PBEsol gives polar orthorhombic (Pca21) ZrO₂ with Mg on 3.12% of the cation sites and Ta on 6.25% of the cation sites (zero external stress, single Zr₂₉Ta₂MgO₆₄ SQS cell, concerted ferroelectric switching via tetragonal geometry) (remark: the same calculation in r2SCAN+rVV10 missed its lab check; real films switch at far lower fields) an Ec,int from the path's maximum slope, forward direction of 9.8 MV/cm and a backward-switching intrinsic Ec, from the steepest gradient of the energy–polarization path of 10.9 MV/cm.

LAK on r²SCAN geometries predicts that a Ga atom (bonded to 4 O; 3.00 Å from the defect) at an O vacancy (charge +2; the missing O was bonded to 3 Ga; nearest metals Ga at 2.3 Å, Ga at 2.3 Å, Ga at 2.9 Å, Ga at 3.0 Å and Zn at 3.3 Å) in amorphous gallium-zinc oxide (5:1 Ga:Zn) (remark: such values missed their lab check; a learned potential made the glass; includes a lasting rearrangement of the glass) has a gallium-71 quadrupolar coupling C_Q of -15.9 MHz.

RPBE at r²SCAN's lattice predicts that a Ga-on-As antisite defect adjacent to a N dopant on an As site (Ga_As–N_As) in zincblende GaAs (charge 0, Cs symmetry, local vibrational mode: the 3rd highest of 3) (remark: the ground state's spin is unsure; another spin is lower in r2SCAN) has a harmonic mode frequency ω (64-site supercell, Brillouin zone sampled at one point) of 434 cm⁻¹.

ωB97X-D3(BJ) predicts that the Ga(CH₃)₂Cl + HCl → Ga(CH₃)Cl₂ + CH₄ TS (protolysis, gas phase) (on the singlet potential energy surface) has a d(H–C) of the forming bond of 1.54 Å and a Mayer bond order (MBO) of the H–C bond being formed of 0.28.

r2SCAN predicts that F-43m GaP with [S_P] = 1.5×10²¹ cm⁻³ (6.25% of P sites) (neutral dopants in a periodic supercell, undoped r2SCAN lattice parameters, without SOC) (remark: the same calculation in HSE06 missed its lab check) has an optical mass m_opt of the unperturbed host bands filled to the same electron concentration of 0.402 m_e and an unscreened plasma frequency ħω_p (rigid-band model of the undoped host, same electron density) of 2.30 eV.

HSE06//r²SCAN+rVV10 gives a rearranged form of hydroxylated tetragonal SrTiO3(001), SrO-ended, with OH that bridge two Sr and lattice OH, after adsorbing 1.7 HCl per nm² (1.21 nm² cell) (remark: a rebuilt layer, which a real surface needn't reach) a valence band maximum of the slab's upper half relative to vacuum of -6.59 eV and a LUMO energy of the top half of the slab with respect to the vacuum level of -2.84 eV.

HSE06 on r²SCAN geometries gives an O atom (bonded to 2 In and 1 Ga; 3.53 Å from the defect) at an O vacancy holding one H (charge -1; as H on metal; the missing O was bonded to 3 In; nearest metals In at 1.4 Å, In at 2.2 Å, In at 2.6 Å, In at 3.6 Å and Ga at 3.8 Å) in amorphous oxide with a metal composition of In:Ga:Zn = 4:1:1 (remark: such values missed their lab check; a learned potential made the glass; metals trap two of the electrons, and in HSE06 such forms are almost never as stable as charge +1; includes a lasting rearrangement of the glass) a NQCC C_Q for ¹⁷O of 4.64 MHz.

HISS predicts that N on O's site with added H near the interface of amorphous HfO2 on amorphous InGa3Zn2O8 (2.3 Å into the amorphous InGa3Zn2O8 from interface 1) (remark: one site in one model; the passivant doesn't stay bonded at the defect; includes a wider rearrangement of the stack; its depth differs with its charge; the same calculation in HSE06 missed its lab check) has an E(+6/+5) − EV, with EV of amorphous InGa₃Zn₂O₈ of 1.23 eV and an E(+5/0) − EV, with EV of amorphous InGa₃Zn₂O₈ of 2.46 eV.

TASK predicts that the V_N + 2H defect close to the interface of SiO₂ on the polar faces of GaN (distance from interface 1 1.3 Å, within GaN, (0001) Ga-face in contact with SiO₂) (remark: one site in one model; the defect moves or rebonds away from this site; includes a wider rearrangement of the stack; its depth differs with its charge; the same calculation in HSE06 missed its lab check) has a thermodynamic charge transition level ε(+1/-1) referenced to the GaN valence band maximum of 2.56 eV.

HSE06 on r²SCAN geometries predicts that O-doped 3C-SiC (F-43m) with 6.25% of the Si sites substituted (3.0×10²¹ cm⁻³) (ordered neutral dopants, lattice constants fixed at pristine r2SCAN values, dopant site symmetry mm2, SOC neglected) (remark: not checked against measurements; one dopant per cell can't show mixed charge states) has a number of free charge carriers in the host bands per impurity atom of 0.00.

RPBE predicts that defect-free WC-type TaN (tension normal to (0001) at 0 K, lateral lattice fixed, no shear, smallest cell so no slip is possible, tensile stress positive) has a normal stress under 33.75% tensile strain of 100.5 GPa, a normal stress under 34.5% tensile strain of 100.1 GPa, a normal stress under 36% tensile strain of 99.1 GPa, a normal stress under 39% tensile strain of 95.8 GPa and a normal stress under 42% tensile strain of 91.3 GPa.

HSE06 predicts that the Ga_Si substitutional defect near the SiO₂/Al₀.₂₅Ga₀.₇₅N interface, polar-face model (amorphous SiO₂ on Al₀.₂₅Ga₀.₇₅N(0001̄) (N face), interface no. 2, 5.8 Å from the interface into the SiO₂, site with 4 O nearest neighbours) (remark: one site in one model; includes a wider rearrangement of the stack; involves a charge at which the stack's own anions bond to each other; not converged with the cell's size; this method missed its lab check; includes rebonding) has a vertical CTL from q = +2 to q = +1 with respect to the Al₀.₂₅Ga₀.₇₅N VBM of 2.58 eV, an energy gained by relaxing the defect in charge state +1 from the geometry of charge state +2 of 1.99 eV and an offset ΔQ of the potential energy minima in the configuration coordinate diagram, +2/+1 of 18.0 amu^½ Å.

r2SCAN predicts that an O atom (bonded to 3 In and 1 Ga at 2.01 to 2.27 Å) in amorphous indium-gallium oxide (1:5 In:Ga) (undefected host, quenched structure no. 8) (remark: such values missed their lab check; a learned potential made the glass) has a NQCC C_Q for ¹⁷O of 2.84 MHz and a ηQ of 0.49.

r2SCAN predicts that N migration by the interstitial mechanism in zinc-blende ZnS (F-43m) (path: the lowest for long-range travel, charge -1) (remark: a rival form or path lies close; not checked against measurements) has a ΔVm (> 0 if the migration barrier rises under compression) of 1.0 Å³, a strain derivative of the migration barrier for biaxial strain in the (001) plane (tensile positive), minimum over orientations of -78 meV/%, a maximum ∂Em/∂ε_biax over orientations, (001) plane, tensile strain positive of 49 meV/%, a minimum strain derivative of the migration barrier over orientations, uniaxial stress along [110] (tensile strain positive) of -51 meV/% and a maximum strain derivative of the migration barrier over orientations, uniaxial stress along [110] (tensile strain positive) of 47 meV/%.

r²SCAN+rVV10 predicts that the antipolar Pbca phase of Hf₀.₅Zr₀.₅O₂ with 6.25% cation-site La and 3.12% anion-site H substitution (zero external stress, random alloy modelled by one Hf₁₅Zr₁₅La₂O₆₂H₂ SQS) (remark: not checked against measurements) has an energy above the polar orthorhombic phase (Pca2_1) of -9.7 meV per formula unit.

HSE06 on r²SCAN geometries predicts that amorphous SiOCN with 11% H and one added Ni atom (ground-state site in each structural model, averaged over models) (remark: not checked against measurements; the glass is a bond-switching model; this method may prefer other sites) has an acceptor ionization energy (−/0) of 4.16 eV.

rev-vdW-DF2 predicts that the reaction SiCl₄* → SiCl₃* + Cl* on Si-terminated TaSi₂(101̄2) precovered with 7.9 Cl per nm² (cell cross-section 1.53 nm^2) (remark: this method missed its lab check on clean surfaces' barriers; the surface itself rearranges; the layer rearranges into a lower form than its reference; the layer has a lower arrangement that the search missed; the barrier may be too high, as the path starts above the reactants' lowest state; counts from the reactant's rearranged layer; the top may be too high, as its layer is in a higher form than the reactant's; may include a further rebuilding of the surface; DFT didn't follow the whole path) has an energy barrier for the surface reaction from the adsorbed initial state of 2.15 eV.

harmonic transition-state theory on optB88-vdW//rev-vdW-DF2 gives the elementary reaction SiHCl₃* → SiHCl₂* + Cl* on Si-terminated MoSi₂(112) (tetragonal phase) at a preadsorbed Si coverage of 16.9 nm⁻² (cell cross-section 1.24 nm^2) (remark: the same calculation in rev-vdW-DF2 missed its lab check on clean surfaces' barriers; the surface itself rearranges; the layer rearranges into a lower form than its reference; the layer has a lower arrangement that the search missed; counts from the reactant's rearranged layer; the top may be too high, as its layer is in a higher form than the reactant's) a decadic logarithm of the forward rate coefficient in s⁻¹ at 200 °C of 5.6, a decadic logarithm of the forward rate coefficient in s⁻¹ at 300 °C of 6.7 and a decadic logarithm of the forward rate coefficient in s⁻¹ at 400 °C of 7.5.

PBEsol ΔSCF on HSE06+D3(BJ) geometries predicts that a Hf atom (bonded to 5 O at 1.97 to 2.25 Å and 1 F at 2.07 Å; bonded to the added F; 2.2 Å into the amorphous HfO2 from the interface) at an O vacancy with added F (charge +1; 1.0 Å into the amorphous HfO2 from the interface) in a stack of single-layer MoS₂ with an amorphous HfO₂ overlayer (remark: atoms' shifts narrowly missed their lab check; one small model of the interface; the frozen core made Hf's shifts 21% too large in test molecules) has a Hf 4f CLS vs. mean BE inside defect-free a-HfO₂ of 0.53 eV, an initial-state term of the Hf 4f XPS chemical shift, measured from the mean peak position within the amorphous HfO₂ layer of the model without the defect of 0.50 eV and a final-state contribution to the Hf 4f core-level shift relative to the mean line inside defect-free amorphous HfO₂ of 0.03 eV.

RPBE + harmonic transition-state theory predicts that Pᵢ diffusion in Co (P6₃/mmc) (ferromagnetic, along the fastest direction, lying in the (001) plane, at 1 bar P2, assuming a dilute solution with no compound formation) (remark: not checked against measurements) has a common logarithm of the permeability coefficient in atoms per metre per second at 100 °C of -2.4, a common logarithm of the permeability coefficient in atoms per metre per second at 400 °C of 6.9 and a common logarithm of the permeability coefficient in atoms per metre per second at 800 °C of 11.3.

HSE06 gives a Mg dopant on a Zn site adjacent to a Sn dopant on a Zn site (Mg_Zn–Sn_Zn) in B4 ZnO (charge +1, spin 1/2, about Cs symmetry, nucleus: O with 1 Mg at 2.02 Å, 1 Sn at 2.02 Å and 2 Zn at 2.05 Å, 2.02 Å from the atom with the most spin) (remark: probably depends on the cell's size) a site-projected net spin of p character (PAW sphere) of 0.047 electrons.

HSE06 gives a Zn interstitial defect (Znᵢ) in InAl₃As₄ (P4̄3m) (alloy with an ordered atomic arrangement) (remark: a lower state may be missing; this method missed its lab check) a (0/2+) CTL above the VBM of 1.36 eV and a (0/2+) CTL below the CBM of 0.79 eV.

PBEsol on HSE06 geometries gives Ir on Zr's site in monoclinic ZrO2 (P21/c) (charge +1, spin 1, about C1 symmetry, nucleus: Zr with 7 O at 2.02 to 2.37 Å, 3.43 Å from the atom with the most spin) (remark: hardly checked against measurements for such a metal; the ground state is unsure; the isotropic part lacks core polarization) a Zr-91 spin-dipolar hyperfine constant A_dip (A∥ = A_iso + 2A_dip) of -0.89 MHz.

harmonic transition-state theory on optB88-vdW//rev-vdW-DF2 predicts that the reaction Ru(Me-amd)2(CO)2* → Ru(Me-amd)(CO)2* + Me-amd* on Ru(0001) precovered with 5.0 CH3 per nm² (1.59 nm² cell, Me-amd: N,N'-dimethylacetamidinate) (remark: the same calculation in rev-vdW-DF2 missed its lab check on clean surfaces' barriers; DFT didn't follow the whole path; may be too fast, as any rise to the separated fragments isn't counted) has a decadic logarithm of the forward rate coefficient in s⁻¹ at 200 °C of 7.6, a decadic logarithm of the forward rate coefficient in s⁻¹ at 300 °C of 8.6 and a decadic logarithm of the forward rate coefficient in s⁻¹ at 400 °C of 9.3.